When tetragonal Zr3Pd4Bi2Sb2 in I-42m is calculated with DFT-r2SCAN, the heat capacity per unit mass at constant volume and 298 K is 0.193 J/g·K.